Simulation summary

* inverse spinel Cd2SnO4 (space group Imma): r2SCAN meta-GGA calculated widest gap near the Fermi level 0.671 eV, calculated gap between filled and empty levels 0.671 eV
* MgCdF4(100) surface (space group Cmmm), 10.4 Å thin film: DFT-LDA electron affinity 5.3 eV